{"formula": "ordered Sn0.25Si0.75O2", "sg": "Fmm2, no. 42", "xc": "rigid-ion Morse (force field)", "volume [Å³ per atom]": 20.3}
{"formula": "Al3ScO6", "sg": "P-3m1, no. 164", "case": "(0001)-plane biaxial strain: -3%", "xc": "GW (G0W0 from PBE)", "calculated band gap [eV]": 6.79}
{"formula": "Pt3TeSe5", "sg": "P3m1, no. 156", "xc": "LDA (VWN)", "density of states within about 0.2 eV of the Fermi level [states/eV per atom]": 0.303}
{"formula": "Fe11ReTb", "sg": "Imm2, no. 44", "xc": "DFT-PBE", "lattice constant a [Å]": 4.674, "lattice constant b [Å]": 8.420, "lattice constant c [Å]": 8.524}
{"formula": "MnRu", "sg": "Amm2", "xc": "PET-OMat-S (machine-learned potential)", "volume [Å³ per atom]": 12.3}
{"formula": "ordered Hg0.5Cd0.5Se", "sg": "P3m1, no. 156", "xc": "PET-MAD-S 1.6 (machine-learned potential)", "formation energy [eV per atom]": -0.51}
{"formula": "TaSSe", "sg": "P-3m1", "case": "P-3m1 order with 25% unlike pairs", "xc": "PBE+D3(BJ)", "energy relative to the P63mc order [meV/atom]": 2.183}
{"formula": "Zr6BSnSi", "sg": "P-62c, no. 190", "xc": "WC", "remark": "doubtful: it includes the strain energy of another functional's geometry", "energy relative to the P-6 order [meV/atom]": 20.68}
{"formula": "ordered Hf0.5Ti0.5N", "sg": "P4/mmm, no. 123", "case": "pressure: 5 GPa", "xc": "DFT-PBEsol", "change in volume [%]": -1.651}
{"formula": "2H-MoTe2", "sg": "P63/mmc", "case": "+0.5% uniaxial strain along [11-20]", "xc": "DFT (LDA)", "calculated band gap [eV]": 0.73, "observed": "unstrained MoTe2 (2H, P63/mmc): band gap 1.0 eV"}
{"formula": "TaMoSe3Te", "case": "sheet, +2% biaxial strain in its plane", "xc": "DFT-r2SCAN", "mean distance to the nearest neighbour [Å]": 2.601, "height between the outermost atoms [Å]": 3.477, "shortest distance from Se to its first shell of neighbours [Å]": 2.557, "longest distance from Se to its first shell of neighbours [Å]": 2.611}
{"formula": "HfNbTi2O8", "sg": "Cm", "xc": "DFT-r2SCAN", "volume [Å³ per atom]": 13.1}
{"formula": "ZrHfAl4C5", "sg": "R3m, no. 160", "case": "ε = +1.5% along [11-20], all other strain components zero", "xc": "DFT-PBE", "density of states within about 0.4 eV of the Fermi level [states/eV per atom]": 0.156, "energy relative to the unstrained cell [meV/atom]": 3.028, "uniaxial stress, positive in tension [GPa]": 5.436}
{"formula": "Ti5Te4", "sg": "I4/m, no. 87", "xc": "DFT-PBEsol", "density of states within about 0.2 eV of the Fermi level [states/eV per atom]": 0.775}
{"formula": "PtNa2", "sg": "P63/mmc, no. 194", "case": "(10-10)-plane biaxial strain: +1.5%", "xc": "DFT-PBE", "volume [Å³ per atom]": 22.0}
{"formula": "NaBaZrBiO6", "sg": "F-43m", "xc": "DFT (LDA)", "calculated band gap [eV]": 1.61}
{"formula": "Mg4BaSrSb4", "sg": "P2/m, no. 10", "xc": "r2SCAN+rVV10", "calculated band gap [eV]": 1.11}
{"formula": "CuNaRbBr4", "sg": "I-4m2, no. 119", "xc": "DFT (LDA)", "net magnetic moment [μB per atom]": 0.00}
{"formula": "CrFeB4", "sg": "P-6m2", "case": "+2% uniaxial strain along [1-100]", "xc": "PET-OMat-S (machine-learned potential)", "energy relative to the unstrained cell [meV/atom]": 3.478, "uniaxial stress, positive in tension [GPa]": 7.226}
{"formula": "YDyN2", "sg": "P4/mmm, no. 123", "xc": "DFT-PBEsol", "net magnetic moment [μB per atom]": 1.26}
{"formula": "TaVO4", "sg": "Cmc21, no. 36", "case": "pressure: 5 GPa", "xc": "DFT-PBEsol", "net magnetic moment [μB per atom]": 0.33}
{"formula": "MoHfN2", "sg": "P-6m2, no. 187", "case": "pressure: 15 GPa", "xc": "DFT-PBEsol", "volume [Å³ per atom]": 10.2}
{"formula": "ordered Sn0.5Si0.5O2", "sg": "P2, no. 3", "xc": "PBE+D3(BJ)", "mean electron effective mass [electron masses]": 0.45}
{"formula": "Zn2CdTe3", "sg": "C2221, no. 20", "case": "(100)-plane biaxial strain: +1.5%", "xc": "DFT-PBE", "hole mass (harmonic mean over directions) [m_e]": 0.159, "energy relative to the unstrained cell [meV/atom]": 2.063, "mean in-plane stress, positive in tension [GPa]": 0.742}